Q: What does PET-MAD-S 1.6 (machine-learned potential) give for AuAlS2 (gold aluminum sulfide) (I-42d, No. 122)?
A: The volume is 20.9 Å³ per atom.

Q: What does DFT (r2SCAN) give for ZrNbSe4 (I-4m2) (-1.5% uniaxial strain along [001])?
A: The energy relative to the unstrained cell is 1.013 meV/atom and the uniaxial stress, positive in tension is -1.009 GPa.